Computed values

Q: What does HSE06 (partly with r2SCAN force constants) + T-matrix and Boltzmann transport give for a Sn_Ge center in Ge (neutral, defect concentration 1 × 10²⁰ cm⁻³) (remark: the same calculation in r2SCAN missed its lab check)?
A: The mode-averaged phonon scattering rate at 0.5 THz due solely to defect-induced mass disorder is 0.0043 ns⁻¹, the mode-averaged phonon scattering rate at 1 THz due solely to defect-induced mass disorder is 0.085 ns⁻¹, the mode-averaged phonon scattering rate at 1.5 THz due solely to defect-induced mass disorder is 0.73 ns⁻¹, the mode-averaged phonon scattering rate at 2 THz due solely to defect-induced mass disorder is 7.8 ns⁻¹, the mode-averaged phonon scattering rate at 3 THz due solely to defect-induced mass disorder is 8.2 ns⁻¹ and the mode-averaged phonon scattering rate at 4 THz due solely to defect-induced mass disorder is 3.4 ns⁻¹.

Task: estimate the HSE06 result for a Se_N center in h-BN (P63/mmc) (remark: the host's gap may be too narrow; this method missed its lab check).
Answer: (1+/0) thermodynamic transition level above the valence band edge 3.89 eV, (1+/0) thermodynamic transition level below the conduction band edge 1.63 eV, (0/1-) thermodynamic transition level above the valence band edge 4.34 eV and (0/1-) thermodynamic transition level below the conduction band edge 1.17 eV

Task: estimate the transition-state theory on r2SCAN+rVV10 result for the reaction Ru(PhEt)(Et-chd) → Ru(PhEt)* + Et-chd (Ru(PhEt)(Et-chd) = (1-ethyl-1,4-cyclohexadiene)(ethylbenzene)ruthenium) at a full inhibitor layer of acetic acid (bound by AcOH + NH2* → C2H3O2* + NH3; 4.3 per nm²) on amorphous Si3N4 with 4.3×10¹⁴ cm⁻² NH2 and 4.3×10¹⁴ cm⁻² NH (cell footprint 1.16 nm², gas pressure set to 10 Pa) (remark: not checked against measurements; crowded by its periodic images; from a constrained structure, not a true saddle; its edge-sharing tetrahedra may be unusually reactive; one patch of a glass that a learned potential made; the products lie above the transition state; the slab has a lower form; with estimated vibrations).
Answer: log10 of the pre-exponential factor for the reaction from the adsorbed state in s⁻¹ at 250 °C 16.0 and log10 of the surface reaction rate constant relative to the adsorbed state, k in s⁻¹, T = 250 °C -10.8

Q: What does B3LYP-D4/C-PCM give for the first transition state (TS1) in the aqueous reaction of F⁻ with Si(OH)3-OSi(OH)3 (SiO2 model cluster, Si-O scission) (3 further explicit waters, etchant at 1 mol/L, associative path; at this point: Si-F forms)?
A: The interatomic distance r(Si-O) for the bond to the departing group is 1.634 angstrom, the unsigned wavenumber of the imaginary mode is 164 cm⁻¹, the Si-F distance (forming bond) is 2.130 angstrom and the entering group–reaction centre–leaving group angle is 84 deg.

Task: estimate the scalar-relativistic r2SCAN result for a pair of neutral Sc and Xe atoms in vacuum (lowest of the calculated electronic states).
Answer: energy of the highest occupied orbital at an internuclear distance of 0.25 Å -4.26 eV, energy of the highest occupied orbital at an internuclear distance of 0.3 Å -5.65 eV, energy of the highest occupied orbital at an internuclear distance of 0.35 Å -4.93 eV, energy of the highest occupied orbital at an internuclear distance of 0.4 Å -4.85 eV, energy of the highest occupied orbital at an internuclear distance of 0.45 Å -4.86 eV and energy of the highest occupied orbital at an internuclear distance of 0.5 Å -4.20 eV

Task: estimate the harmonic transition-state theory on rev-vdW-DF2 result for the decomposition of adsorbed Al(N(CH3)2)3Cl to adsorbed Al(N(CH3)2)2Cl and adsorbed N(CH3)2 on IrAl(110) terminated by both Al and Ir (remark: this method missed its lab check on barriers; DFT didn't follow the whole path).
Answer: log10 k_fwd (s⁻¹) at 200 °C 6.8, log10 k_fwd (s⁻¹) at 300 °C 7.8, log10 k_fwd (s⁻¹) at 400 °C 8.5 and log10 kb (s⁻¹ per site, unit coverages) at 300 °C 2.3

Q: What does HSE06 give for a silicon vacancy close to the Si(001)/Si4O5N2 interface (8.9 Å into the Si from interface 2, Si coordination 4) (remark: one site in one model; one charge is only metastable; a nearby site is lower; a lower state of another sort isn't counted; this method missed its lab check)?
A: The thermodynamic charge-state transition energy (+2/+1) from the top of the silicon valence band is -0.06 eV, the (+2/+1) charge transition level below the CBM of Si is 1.19 eV, the (+2/+1) charge transition level above the a-Si4O5N2 VBM is 2.12 eV and the trap level (+2/+1) below EC of a-Si4O5N2 is 3.88 eV.

Task: estimate the r2SCAN result for a Cu_Si center in 3C-SiC (lowest-energy structure taken separately for each charge) (remark: the spin is unsure; not checked against measurements).
Answer: defect relaxation volume in charge state +1 at EF = E_VBM 2.7 Å3, relaxation volume of the defect with charge +1, electron chemical potential at the CBM 2.2 Å3, biaxial strain coefficient of the formation energy ((001) plane, tensile strain positive) in charge state +1, Fermi energy at the valence-band maximum -51 meV/%, dE_f/dε for uniaxial stress ∥ [110] (ε > 0 in tension, q = +1, EF = E_VBM, min. over orientations) -49 meV/% and upper limit over orientations of the formation energy vs. tensile strain slope, uniaxial stress along [110], charge +1, Fermi energy at the valence band edge -5 meV/%

Task: estimate the LAK on r2SCAN geometries result for an O atom (neighbours Ga at 1.80 Å (which has 4 O), Ga at 1.86 Å (4 O), Zn at 2.00 Å (4 O); 2.24 Å from the defect) at an O vacancy (charge +1; the missing O was bonded to 1 Ga and 2 Zn; nearest metals Zn at 1.6 Å, Zn at 2.0 Å, Ga at 2.8 Å, Ga at 3.2 Å and Ga at 3.4 Å) in amorphous Ga-Zn-O with Ga:Zn = 1:1 (remark: not checked against measurements; a learned potential made the glass; this form is never the stable one in HSE06).
Answer: isotropic hyperfine interaction constant of the ¹⁷O nucleus -54.0 MHz, smallest-magnitude principal value of the ¹⁷O hyperfine tensor -46.7 MHz, ¹⁷O hyperfine coupling Ayy (intermediate-magnitude principal value) -46.9 MHz and largest-magnitude ¹⁷O A-tensor principal component -68.3 MHz

Q: What does HSE06 give for interstitial N in C (Fd-3m) (remark: a lower state may be missing; this method missed its lab check on levels)?
A: The 0–0 transition energy for hole capture starting from charge state -1 is 3.95 eV, the Franck–Condon shift for hole capture at charge -1 is 0.04 eV, the vertical emission energy for radiative hole capture by the -1 state is 3.91 eV and the emission FWHM at 300 K for hole capture in charge state -1 is 0.11 eV.

Task: estimate the LAK on r2SCAN geometries result for an O atom (bonded to 2 In, 1 Ga and 1 Zn; 3.14 Å from the defect) at an O vacancy holding two H (charge +2; as one H on metal and a hydroxyl; the missing O was bonded to 2 In and 1 Zn; nearest metals In at 2.0 Å, In at 2.3 Å, Zn at 2.7 Å, Ga at 3.4 Å and Ga at 3.6 Å) in amorphous InGaZnO4 (remark: such values missed their lab check; a learned potential made the glass; the structure isn't a minimum in HSE06).
Answer: C_Q(¹⁷O) -2.49 MHz

Q: What does HSE06 give for oxygen-vacancy–sulfur complex near the interface of an amorphous HfO2 film on amorphous InGaZnO4 (0.8 angstroms inside the InGaZnO4 (amorphous) from interface 1) (remark: one site in one model)?
A: The total spin moment in charge state +1 is 1 μ_B, the shortest bond distance from the S atom, to a neighbouring Zn, charge state +1 is 2.239 angstrom, the intrinsic atomic orbital (IAO) partial charge of S in charge state +1 is -0.34 e and the largest Hirshfeld atomic magnetic moment, on S, in charge state +1 is 0.55 μ_B.

Task: estimate the LC-ωPBE result for a •Si≡O_3 centre near the Si(001)/SiO2 interface (model 3) (3.6 Å into the amorphous SiO2 from interface 2, total charge 0, reaction: Si• + NH3 → Si-NH2 + H) (remark: one path at one site in one model; the bonds that change differ from those named; not checked against measurements).
Answer: saddle-point energy relative to the neutral dangling bond and NH3 at infinite separation 0.46 eV

Q: What does HSE06 ΔSCF on r2SCAN+rVV10 geometries give for an F atom (bonded to Hf of the surface) of intact adsorbed ClF3 on OH-terminated m-HfO2(-111) (terminal OH: 2.3 nm⁻², bridging OH: 2.3 nm⁻²) (adsorbate coverage of 0.76 per nm²) (remark: not checked against measurements; partly dissociated, with a bond stretched by over 18%; at best metastable, as a reacted form is lower; less sure, as electrons probably drifted into a level that the hole pulls down)?
A: The ΔBE(F 1s) vs. F bonded to Cl at 1.71 Å in ClF3(g) is -2.87 eV.

Q: What does scalar-relativistic ωB97M-V give for an isolated pair of neutral Tc and Pd atoms (lowest electronic state found, head-on collision, by centre-of-mass energy) (remark: not checked against measurements)?
A: The r_min at 1 eV is 1.913 angstrom, the r_min at 3 eV is 1.815 angstrom, the r_min at 10 eV is 1.615 angstrom, the r_min at 30 eV is 1.384 angstrom, the r_min at 100 eV is 1.136 angstrom and the r_min at 300 eV is 0.915 angstrom.

Task: estimate the PBE0-D3(BJ)//ωB97X-D3(BJ) result for gaseous IrHF (name: fluorohydridoiridium) (remark: not checked against measurements).
Answer: anion vertical detachment energy 2.67 eV

Q: What does PBEsol on r2SCAN+rVV10 geometries give for a shorted capacitor of tetragonal (P4mm) PbTiO3 (001) between Pt(001) electrodes (17 cation planes thick, ending in PbO, fcc Pt strained to fit the film, single domain, with Ba in place of all the outermost cations at its top interface, polarized toward the top interface) (remark: the same calculation in HSE06 missed its lab check; carriers spilled into the film in r2SCAN+rVV10, so barriers and fields reflect a pinned band edge, not the interface)?
A: The electron SBH at the interface on the tail side of the polarization vector is 0.98 eV, the n-type Schottky barrier with polarisation pointing towards the interface is -0.14 eV, the depth of the valence-band maximum below the electrode Fermi level (P away from the interface) is 0.67 eV and the p-type SBH (polarization into the interface) is 1.78 eV.

Q: What does optB88-vdW//rev-vdW-DF2 give for AlH2Br(ads) → AlHBr(ads) + H(ads) on the W(110) surface (remark: this method puts whole depositions too far uphill)?
A: The reaction energy relative to isolated adsorbed species, without coadsorbate interactions is -0.15 eV.

Task: estimate the r2SCAN+rVV10 result for Et2O adsorbed on α-cristobalite SiO2(101) with 4.9 single silanols per nm² (non-dissociative adsorption, θ = 0.61 nm⁻²).
Answer: O-H(surf)···O hydrogen bond length (shortest, H···O) 1.67 angstrom and maximum change in C–O bond length upon adsorption 0.018 angstrom

Q: What does DD-PBE0 on r2SCAN+rVV10 geometries give for perovskite BaSnO3 ((001) film at 0% biaxial strain, space group Pm-3m) (remark: not checked against measurements)?
A: The calculated band gap Eg is 2.90 eV.

Task: estimate the LDA result for polar orthorhombic (Pca21) ZrO2 with Y on 6.25% of the cation sites and Nb on 6.25% of the cation sites (film orientation (001), biaxial strain 0%, alloy model: one Zr28Y2Nb2O64 SQS, domain state: single, tensor axes: 1 = long axis, 3 = P direction from the fluorite reference) (remark: not checked against measurements).
Answer: second-order elastic constant C44 84 GPa, second-order elastic constant C55 90 GPa and second-order elastic constant C66 127 GPa

Task: estimate the r2SCAN+rVV10 result for a free-standing (010) nanosheet of β-Ga2O3 (C2/m) containing 10 layers of cations (planes indexed using lattice constants 12.2, 3.0, 5.8 Å, after adsorption of 3 HCl on each face of the 69 Å² cell) (remark: not checked against measurements; sensitive to the arrangement of H).
Answer: mean cation–anion bond length in cation layer 1 (numbered from the higher-vacuum-level side) 1.955 angstrom, mean cation–anion bond length in cation layer 2 (numbered from the higher-vacuum-level side) 1.907 angstrom, mean cation–anion bond length in cation layer 3 (numbered from the higher-vacuum-level side) 1.929 angstrom, mean cation–anion bond length in cation layer 4 (numbered from the higher-vacuum-level side) 1.929 angstrom, mean cation–anion bond length in cation layer 5 (numbered from the higher-vacuum-level side) 1.930 angstrom and mean cation–anion bond length in cation layer 6 (numbered from the higher-vacuum-level side) 1.930 angstrom

Task: estimate the PBEsol result for C-doped tetragonal HfO2 (P42/nmc) with 3.12% of the cation sites substituted (zero pressure, one Hf31CO64 SQS) (remark: not checked against measurements; the tetragonal cell is distorted, and is tetragonal only on average).
Answer: shortest lattice parameter of the pseudocubic cell 5.045 angstrom, median of the three pseudocubic lattice parameters 5.078 angstrom and largest pseudocubic lattice parameter 5.184 angstrom

Q: What does transition-state theory on r2SCAN+rVV10 give for the reaction Ru(tmm)(CO)3 → Ru(tmm)(CO)2* + CO (Ru(tmm)(CO)3 = tricarbonyl(trimethylenemethane)ruthenium) at a full inhibitor layer of 3-hexyne (bound by hexyne + H* → C6H11*; 2.7 per nm²), less one molecule per cell, on a-MoO3 with 4.1 OH/nm² (Mo native oxide model) (cell footprint 1.46 nm², gas pressure set to 10 Pa) (remark: not checked against measurements; an unconfirmed saddle; one patch of a glass that a learned potential made; with estimated vibrations)?
A: The common logarithm of the net per-site reaction rate in s⁻¹ at 150 °C, competition from other reactions ignored is -14.9, the common logarithm of the net per-site reaction rate in s⁻¹ at 250 °C, competition from other reactions ignored is -12.1 and the common logarithm of the net per-site reaction rate in s⁻¹ at 350 °C, competition from other reactions ignored is -10.2.